Simulation summary

DFT-PBEsol predicts that Ti3HfO8 (P2/m, monoclinic) (-1.5% biaxial strain in the (001) plane, other dimensions held) (remark: doubtful) has an energy difference ΔE with respect to the unstrained lattice of 8.920 meV atom⁻¹.
MACE-MPA-0 (machine-learned potential) gives Mo2W5 (Fmmm, orthorhombic) (+3.6% uniaxial strain along [010]) an energy difference ΔE with respect to the unstrained lattice of 21.84 meV atom⁻¹ and a uniaxial stress σ (positive in tension) of 11.95 GPa.